Computed values

compound & case & functional & formation energy from the elements [eV/atom] \\
\hline
NbSn$_2$S$_6$ & ultrathin sheet & r²SCAN & -0.7 \\